Calculated properties

GGA-PBEsol gives CuHfN2 in I41/amd a formation energy per atom of -0.83 eV atom⁻¹.